Computed values

According to PBEsol on r2SCAN geometries, vacancy-mediated migration of Pt in vanadium aluminium carbide in P6_3/mmc (substituting for Al, as a complex with a vacant Al site) (remark: the same calculation in r2SCAN missed its lab check; diffusion in real samples may be far faster) has a diffusion activation energy at the equilibrium vacancy concentration, bulk Al reference of 3.97 eV. At the DFT-PBEsol level, the band of the C-H stretch of CH3 bonded to Mo and Si (the highest in wavenumber of 3 such; 2 modes per cell) at the reacting site after the step SiHMe3 → SiMe3* + H* on bare Mo(110) (1.1 nm² cell) (remark: such values missed their lab check in r2SCAN+rVV10; the product may have lower forms) shows an intensity-weighted ⟨ν̃_harm⟩ of 2964 cm^-1. According to ωB97M-V/C-PCM//B3LYP-D4, the aqueous cleavage of the Hf-N bond of Hf(OH)3-NHHf(OH)3 (a cluster model of the oxidised surface of a nitride of Hf) by acid hydrolysis with H3O⁺ (3 further explicit waters, etchant at 1 mol/L, hydrolysis) (remark: this method missed its lab check; the vibrations don't confirm a saddle; includes the metal's uptake of water; the metal may hold too few waters; forms with a further bridge, which can be much lower, were left out) has a free energy change from the separate reactants to the Hf-N bond-breaking transition state at 25 °C of -169.6 kJ mol⁻¹. According to rev-vdW-DF2, the band of the Zn-O stretch of OH bonded to Zn (mixed with the Zn-O stretch of O bonded to Si and Zn; one mode per cell) at the reacting site before the step Zn-O-H* + HfCl4 → Zn-O-HfCl3* + HCl (earlier: ZnMe2 binds at O-H and loses Me as CH4, then H2O replaces the grafted group's Me with OH, releasing CH4) on SiO2(101) (α-cristobalite, 4.9 single silanols/nm²) (1.6 nm² surface cell) (remark: such values missed their lab check in r2SCAN+rVV10; less sure, as it couples to atoms that were held) has a harmonic frequency of 649 cm^-1. According to ωB97X-D3(BJ), the post-reactive complex for RhCl3 + SiH2Cl2 → RhHCl2 + SiHCl3 (ligand exchange, gas phase) (S = 0) has a r_Si–Cl (bond formed during the reaction) of 2.08 angstrom and a Si-Cl Mayer bond order (bond formed by the reaction) of 1.02. According to r2SCAN on HSE06 geometries, an Al–N defect pair (Al_Si–N_O) in zirconium(IV) silicate in I4_1/amd (charge +3, spin 1/2, about C1 symmetry, nucleus: Zr with 8 O at 2.08 to 2.65 Å, 3.44 Å from the atom with the most spin) has a ⁹¹Zr nuclear quadrupole coupling constant (NQCC) of -42.5 MHz and a spin-up minus spin-down electron count in the atom's Voronoi cell of 0.014 electrons. At the PBEsol (partly with r2SCAN force constants) + T-matrix and Boltzmann transport level, a P atom occupying an Al lattice site (P_Al) in aluminium antimonide (1 × 10²⁰ cm⁻³ defects in the +1 charge state, 1 unpaired electron each, excluding scattering by free carriers) (remark: the same calculation in r2SCAN missed its lab check on dopants that give free carriers; the defect's scattering is probably a little low; leaves out scattering by the defect's spin or reorientation; from a small supercell, whose images affect the defect strongly) shows a lattice thermal conductivity at 300 K with defect scattering from force-constant changes only of 22.4 W m⁻¹ K⁻¹. At the DFT-r2SCAN level, a Li atom occupying an Al lattice site (Li_Al) in Al8SbAs7 in F-43m (ordered alloy, 16e Wyckoff site, 4-fold As coordination, average bond length 2.48 Å) shows a Bader charge of the Li atom in charge state -2 of 0.86 e. According to harmonic transition-state theory on RPBE//rev-vdW-DF2, the reaction Ir(C2H4)2(Cp)* → Ir(cyclo[CCHCHCHCH])(C2H4)2* + H* on Ir(111) precovered with 5.6 CO per nm² (supercell area of 1.61 nm²) (remark: any barrier to entering the layer is left out; may be too fast, as any rise to the separated fragments isn't counted) has a common logarithm of the reaction probability per surface collision from the gas phase at 300 °C, layer blocking not included of -17.1. According to G0W0@ωB97X-D3(BJ)//ωB97X-D3(BJ), gaseous Al(OEt)2 (name: diethoxoaluminium) (remark: not checked against measurements) has an electron binding energy of occupied level 1, numbered downward from the highest with degenerate levels taken together of 8.3 eV, an electron binding energy of occupied level 2, numbered downward from the highest with degenerate levels taken together of 10.4 eV, an electron binding energy of occupied level 3, numbered downward from the highest with degenerate levels taken together of 10.9 eV, an electron binding energy of occupied level 4, numbered downward from the highest with degenerate levels taken together of 11.3 eV, an electron binding energy of occupied level 5, numbered downward from the highest with degenerate levels taken together of 13.4 eV and an electron binding energy of occupied level 6, numbered downward from the highest with degenerate levels taken together of 13.7 eV. At the r2SCAN+rVV10//rev-vdW-DF2 level, the reaction 3 Al(CH3CH(CH2)CH3)3(g) + 1/2 [Cu(Me-amd)]2(g) → CuAl2(s) + Al(CH3CH(CH2)CH3)2(Me-amd)(g) + 7 CH3C(CH2)CH3(g) + 7/2 H2(g) (Me-amd: N,N'-dimethylacetamidinate) (remark: this method missed its lab check, putting depositions too far uphill) shows a ΔEel for the reaction of 2.76 eV, a reaction free energy at 200 °C with each gas at 1 bar of -3.85 eV, a reaction free energy at 300 °C with each gas at 1 bar of -5.03 eV and a reaction free energy at 400 °C with each gas at 1 bar of -6.20 eV. At the r2SCAN+rVV10//rev-vdW-DF2 level, AlH2(CH3O)(ads) → AlH(CH3O)(ads) + H(ads) on Al-terminated D023-ZrAl3(110) (remark: this method puts whole depositions too far uphill) shows a reaction energy with each species adsorbed separately of 0.16 eV. At the harmonic transition-state theory on optB88-vdW//rev-vdW-DF2 level, NH3(a) → NH2(a) + H(a) on the Al-terminated (10-11) face of Ni2Al3 (remark: the same calculation in rev-vdW-DF2 missed its lab check on barriers) shows a base-10 logarithm of the forward reaction rate constant in s⁻¹ at 200 °C of 6.0, a base-10 logarithm of the forward reaction rate constant in s⁻¹ at 300 °C of 7.1, a base-10 logarithm of the forward reaction rate constant in s⁻¹ at 400 °C of 7.9, a common logarithm of the rate constant of the back reaction in s⁻¹ per site, at 300 °C and unit coverages of -2.2 and a log10 of the reactive sticking coefficient at 300 °C of 0.0. At the r2SCAN+rVV10 level, the band of the symmetric Ti-N stretch of N bonded to two C and Ti (one mode per cell) at the reacting site after the step Ti(NMe2)4 → Ti(NMe2)3* + NMe2* on Ru(0001)-(2×2)-O (hcp hollow, 1/4 ML) (1.0 nm² surface cell) (remark: not checked against measurements; the product may have lower forms) shows a per-cell infrared absorption intensity for light polarized normal to the surface of 8.8 km/mol. At the LDA on r2SCAN+rVV10 geometries level, a metal–ferroelectric–metal stack (P4mm PbTiO3 (001) film, RuAl (001) electrodes with Ru termination, short-circuited) (16 cation planes thick, ending in TiO2 below and PbO above, CsCl-type RuAl strained to fit the film, abrupt single-domain model) (remark: not checked against measurements; the electrode is strained by up to 8.0%; carriers spilled into the film in r2SCAN+rVV10, so barriers and fields reflect a pinned band edge, not the interface) shows a shift in the average of the top and bottom electron barriers on switching the polarization from down to up of 0.43 eV. According to DD-PBE0 on HSE06 geometries, a F–Ge defect pair (F_O–Ge_La) in hexagonal lanthanum(III) oxide (S = 1/2 center of charge +1 and roughly Cs symmetry, on the O site coordinated by 6 La at 2.73 Å on average) (remark: this charge is never the stable one) has an integrated spin density summed over all F sites of 0.02 electrons, an integrated spin density summed over all Ge sites of 0.42 electrons, an integrated spin density summed over all La sites of 0.06 electrons and an integrated spin density summed over all O sites of 0.50 electrons. At the DFT-r2SCAN level, an additional atom of zinc in zirconium(III) nitride in Fm-3m (on a N site, having kicked out the N atom) shows a Bader charge on Zn of -0.99 e, a μ(Zn) of 0 Bohr magnetons, a trace of the relaxation volume tensor of 22.4 Å3 and a shortest zinc-nitrogen distance of 1.86 angstrom. According to DFT-r2SCAN, an O atom (bonded to 2 Ga and 1 Zn at 1.85 to 1.88 Å) (the lower in coupling of 2 such) in amorphous gallium zinc oxide with an atomic Ga:Zn ratio of 2:1 (sample 8, generated by quenching, no defect introduced) (remark: such values missed their lab check; a learned potential made the glass) has a ¹⁷O C_Q of 4.55 MHz and a ηQ of 0.31. According to DFT-HSE06, a Ru atom occupying a Ga lattice site (Ru_Ga) in gallium monoarsenide (most stable geometry for each charge state) has a formation energy relative to the unstrained crystal at -1.5% hydrostatic volume strain, defect charge 0 of -26 meV, a formation energy relative to the unstrained crystal at +1.5% hydrostatic volume strain, defect charge 0 of 26 meV, a change in defect formation energy at -2% biaxial strain in the (001) plane, most favorable orientation, charge state 0 of -135 meV, a change in defect formation energy at +2% biaxial strain in the (001) plane, most favorable orientation, charge state 0 of -32 meV, a change in defect formation energy at -1% strain under uniaxial stress along [110] for charge state 0, most favorable orientation of -28 meV and a change in defect formation energy at +1% strain under uniaxial stress along [110] for charge state 0, most favorable orientation of -42 meV. At the ωB97M-V/SMD//B3LYP-D4 level, rupture of the silicon–carbon bond of the low-k organosilicate model compound Si(OH)F2-CH3 by H3PO4 in an aqueous medium (associative pathway, 3 additional explicit waters, etchant concentration 1 mol/L) (remark: this method missed its lab check) shows a Gibbs free energy barrier at 25 °C (largest rise from the reactants or any preceding minimum) of 166.0 kJ mol⁻¹, a log10 of the per-bond transition state theory rate in s⁻¹ at 25 °C in 1 M etchant of -16.3 and a log10 k_Eyring (second order, per bond, k in L mol⁻¹ s⁻¹, dilute limit, 25 °C) of -16.3. According to LAK on r2SCAN geometries, a Zn atom (bonded to 4 O; 2.90 Å from the defect) at interstitial H (charge -1; as a hydroxyl; nearest metals Zn at 2.4 Å, Zn at 2.9 Å, In at 2.9 Å, Zn at 2.9 Å and In at 3.0 Å) in amorphous indium zinc oxide with an atomic In:Zn ratio of 1:3 (remark: such values missed their lab check; a learned potential made the glass; it may ionize in a larger cell; metals trap two of the electrons, and in HSE06 such forms are almost never as stable as charge +1; includes a lasting rearrangement of the glass) has a C_Q(⁶⁷Zn) of 18.6 MHz. At the HSE06 ΔSCF level, an O atom (bonded to 2 Si at 1.63 to 1.64 Å with an angle of 126°; 2.7 Å from the defect's centre; 1.1 Å into the amorphous SiO2 from the interface) at an O vacancy with added N (charge -1; 1.7 Å into the amorphous SiO2 from the interface) in a stack of a-SiO2/a-InGaZnO4 stack (model 2) (remark: atoms' shifts narrowly missed their lab check; one small model of the interface) shows a ΔEB(O 1s) relative to the same atom in the defect-free system of -0.58 eV. At the DFT-PBEsol level, an unsupported Ø 0.47 nm nanowire with [111] axial orientation, made of cobalt metal in Fm-3m (10 atoms per unit cell) (remark: not checked against measurements; partly reconstructed from the ideal cut) shows an E − E_bulk per atom at 0 K of 1.668 eV atom⁻¹ and an excess energy normalized by the nominal surface area at 0 K of 3.02 J m⁻². At the r2SCAN+rVV10 level, polar orthorhombic (Pca21) Hf0.25Zr0.75O2 with Al on 6.25% of the cation sites and compensating vacancies on 1.56% of the O sites (stress-free, one quasi-random Zr23Hf7Al2O63 cell, single domain, axis 1 the long one and 3 along the polarization as counted from fluorite) (remark: functionals disagree widely) shows an e33 (clamped-ion) of 0.55 C m⁻² and an e33 (internal-strain contribution) of -1.92 C m⁻².